When SrPtSbAs in Amm2 is calculated with PET-OMat-S (machine-learned potential) (remark: doubtful: the cell and its end members may not have kept one structure), the energy relative to the composition-weighted average of SrPtAs₂ and SrPtSb₂ in their Cmcm forms is 26.15 meV atom⁻¹.